{"formula": "a-InGaZnO4 (cooling rate 270 K/ps)", "case": "O atom (neighbours Zn at 1.87 Å (which has 3 O), Ga at 1.94 Å (5 O), In at 2.18 Å (6 O), Ga at 2.20 Å (5 O); 2.79 Å from the defect) at an O vacancy (charge +2; the missing O was bonded to 1 Ga and 2 Zn; nearest metals Zn at 2.2 Å, Zn at 2.4 Å, Ga at 2.5 Å, Ga at 2.7 Å and Ga at 2.7 Å)", "xc": "LAK on r²SCAN geometries", "remark": "such values missed their lab check; a learned potential made the glass; includes a lasting rearrangement of the glass", "quadrupole coupling C_Q of ¹⁷O [MHz]": 0.80, "field-gradient asymmetry η": 0.79}